First-principles data

Q: What does hybrid DFT (HSE06) give for the BaRh4Sn6 (001) surface (space group I-42m, no. 121) (4.8-Å-thick slab)?
A: The work function is 4.54 eV.

Task: estimate the DFT-PBEsol result for the Rb2Pd3S4 (010) surface (space group Fddd, no. 70) (10.7-Å-thick slab).
Answer: work function 4.21 eV

Task: estimate the r2SCAN+SOC result for the IrPdZnSn (100) surface (space group I-4m2, no. 119) (8.3-Å-thick slab).
Answer: work function 4.56 eV

Task: estimate the DFT-PBEsol result for the CaYPt4In2 (11-20) surface (space group P-6m2, no. 187) (9.1-Å-thick slab).
Answer: work function 4.00 eV

Q: What does DFT-PBEsol give for the BaPtZn (11-20) surface (space group P63/mmc, no. 194) (6.6-Å-thick slab)?
A: The work function is 3.03 eV.

Task: estimate the hybrid DFT (HSE06) result for the Y3ZnGa3Ge2 (10-10) surface (space group P-62m, no. 189) (18.3-Å-thick slab).
Answer: work function 2.99 eV

Task: estimate the hybrid DFT (HSE06) result for the SrPdZnSn2 (100) surface (space group P4/nmm, no. 129) (4.5-Å-thick slab).
Answer: work function 3.92 eV

Task: estimate the TM result for the (10-10) surface of Hf2AlC MAX phase (space group P63/mmc) (14.0 Å film).
Answer: work function 3.92 eV

Task: estimate the DFT-PBEsol result for a (001) slab of TiMoAl4 (~12 Å thick ({001} of the parent tetragonal lattice), outermost Ti replaced by Cu).
Answer: work function 4.63 eV

Task: estimate the r2SCAN+SOC result for the (110) surface of Y2HfN3 (space group I4/mmm) (9.5 Å film) (remark: doubtful).
Answer: work function 1.61 eV

Task: estimate the hybrid DFT (HSE06) result for a (001) slab of La2SnO (roughly 9 angstroms thick, using the ordered phase's crystallographic axes, outermost lanthanum atoms replaced by yttrium) (remark: doubtful).
Answer: work function 3.82 eV

Q: What does hybrid DFT (HSE06) give for the MnCu4S5 (100) surface (space group I-4, no. 82) (12.1-Å-thick slab)?
A: The work function is 6.06 eV.